{"compound": "CuLaSrSe3", "space_group": "Pnma", "method": "r2SCAN+rVV10", "La 5d electron count per atom (filled states)": 1.8, "La 4f electron count per atom (filled states)": 0.2, "DOS-weighted average of E − E_VBM over occupied La 4f states [eV]": -1.73, "Cu 3d electron count per atom (filled states)": 9.7, "DOS-weighted average of E − E_VBM over occupied Cu 3d states [eV]": -1.87, "Se 4p electron count per atom (filled states)": 4.9}
{"compound": "InPd7Sb2P2", "space_group": "I4/mmm", "method": "r2SCAN", "Pd 4d electron count per atom (filled states)": 9.2, "occupied Pd 4d band center relative to the Fermi level [eV]": -3.38, "In 5s electron count per atom (filled states)": 1.2, "occupied In 5s band center relative to the Fermi level [eV]": -5.87, "In 5p electron count per atom (filled states)": 2.0, "occupied In 5p band center relative to the Fermi level [eV]": -3.70}
{"compound": "FeSn2C6N6", "space_group": "P-3", "method": "r2SCAN+rVV10", "Fe 3d electron count per atom (filled states)": 6.8, "DOS-weighted average of E − E_VBM over occupied Fe 3d states [eV]": -1.74, "Sn 5s electron count per atom (filled states)": 1.7, "DOS-weighted average of E − E_VBM over occupied Sn 5s states [eV]": -3.84, "Sn 5p electron count per atom (filled states)": 1.3, "DOS-weighted average of E − E_VBM over occupied Sn 5p states [eV]": -3.73}
{"compound": "Al2Cu5Si", "space_group": "I4/mmm", "method": "r2SCAN", "Cu 3d electron count per atom (filled states)": 9.7, "occupied Cu 3d band center relative to the Fermi level [eV]": -3.97, "Al 3p electron count per atom (filled states)": 2.6, "occupied Al 3p band center relative to the Fermi level [eV]": -4.73, "Si 3p electron count per atom (filled states)": 3.4, "occupied Si 3p band center relative to the Fermi level [eV]": -4.43}
{"compound": "Nb4Mn2Bi4Sr4O23", "space_group": "C2/m", "method": "r2SCAN+U", "Bi 6s electron count per atom (filled states)": 1.8, "DOS-weighted average of E − E_VBM over occupied Bi 6s states [eV]": -9.19, "Bi 6p electron count per atom (filled states)": 1.3, "DOS-weighted average of E − E_VBM over occupied Bi 6p states [eV]": -4.37, "Mn 3d electron count per atom (filled states)": 5.0, "DOS-weighted average of E − E_VBM over occupied Mn 3d states [eV]": -3.47}
{"compound": "C10H14CoN2O10P2", "space_group": "P21/c", "method": "r2SCAN+rVV10", "N 2p electron count per atom (filled states)": 2.2, "DOS-weighted average of E − E_VBM over occupied N 2p states [eV]": -7.75, "H 1s electron count per atom (filled states)": 0.5, "DOS-weighted average of E − E_VBM over occupied H 1s states [eV]": -7.50, "Co 3d electron count per atom (filled states)": 7.2, "DOS-weighted average of E − E_VBM over occupied Co 3d states [eV]": -1.84}
{"compound": "SnTaMg", "space_group": "P4/nmm", "method": "r2SCAN", "Ta 5d electron count per atom (filled states)": 4.2, "occupied Ta 5d band center relative to the Fermi level [eV]": -1.82, "Sn 5s electron count per atom (filled states)": 1.5, "occupied Sn 5s band center relative to the Fermi level [eV]": -7.56, "Sn 5p electron count per atom (filled states)": 3.5, "occupied Sn 5p band center relative to the Fermi level [eV]": -2.54}
{"compound": "Co3Dy2Si5", "space_group": "Ibam", "method": "r2SCAN", "Dy 5d electron count per atom (filled states)": 2.4, "occupied Dy 5d band center relative to the Fermi level [eV]": -3.13, "Co 3d electron count per atom (filled states)": 8.0, "occupied Co 3d band center relative to the Fermi level [eV]": -1.89, "Si 3p electron count per atom (filled states)": 2.8, "occupied Si 3p band center relative to the Fermi level [eV]": -3.91}